Al in place of one Ru atom 2.1 Å below the Ru(0001) surface / rev-vdW-DF2 / z(Al) − z(top atoms of clean surface) -2.07 angstrom / shift of Al from its lattice site 0.01 angstrom / minimum Al–Ru interatomic distance 2.60 angstrom / Bader charge of the aluminum atom 1.94 e / maximum host-atom displacement Δr_max 0.03 angstrom
Al in place of one Si atom 3.8 Å below the Co/Si-terminated CoSi2(110) surface / rev-vdW-DF2 / z(Al) − z(top atoms of clean surface) -3.76 angstrom / shift of Al from its lattice site 0.04 angstrom / minimum Al–Co interatomic distance 2.38 angstrom / minimum Al–Si interatomic distance 2.66 angstrom / Bader charge of the aluminum atom 1.97 e / maximum host-atom displacement Δr_max 0.13 angstrom
single aluminum solute atom on a substitutional site 2.1 Å below the (111) surface of copper / rev-vdW-DF2 / z(Al) − z(top atoms of clean surface) -2.04 angstrom / shift of Al from its lattice site 0.01 angstrom / minimum Al–Cu interatomic distance 2.55 angstrom / Bader charge of the aluminum atom 1.57 e / maximum host-atom displacement Δr_max 0.04 angstrom
Al substituting for one Ti atom at a depth of 3.1 Å in Si/Ti-terminated TiSi(210), axes b < c < a / rev-vdW-DF2 / z(Al) − z(top atoms of clean surface) -2.80 angstrom / shift of Al from its lattice site 0.36 angstrom / minimum Al–Si interatomic distance 2.57 angstrom / minimum Al–Ti interatomic distance 2.77 angstrom / Bader charge of the aluminum atom 1.42 e / maximum host-atom displacement Δr_max 0.24 angstrom
Al in place of one Sc atom 2.6 Å below the Sc-terminated ScSi(010) surface, axes c < a < b / rev-vdW-DF2 / z(Al) − z(top atoms of clean surface) -2.82 angstrom / shift of Al from its lattice site 0.20 angstrom / minimum Al–Si interatomic distance 2.62 angstrom / Bader charge of the aluminum atom 1.10 e / maximum host-atom displacement Δr_max 0.11 angstrom
substitutional Al at the Ti site 2.8 Å below the Si/Ti-terminated C54-TiSi2(131) surface, a < b < c setting / rev-vdW-DF2 / z(Al) − z(top atoms of clean surface) -2.83 angstrom / shift of Al from its lattice site 0.03 angstrom / minimum Al–Si interatomic distance 2.60 angstrom / minimum Al–Ti interatomic distance 3.06 angstrom / Bader charge of the aluminum atom 1.49 e / maximum host-atom displacement Δr_max 0.34 angstrom
tetragonal MoSi2(110) surface (Mo/Si-terminated) containing one Al-on-Si point defect at a depth of 4.5 Å / rev-vdW-DF2 / z(Al) − z(top atoms of clean surface) -4.54 angstrom / shift of Al from its lattice site 0.03 angstrom / minimum Al–Si interatomic distance 2.60 angstrom / minimum Al–Mo interatomic distance 2.65 angstrom / Bader charge of the aluminum atom 1.69 e / maximum host-atom displacement Δr_max 0.06 angstrom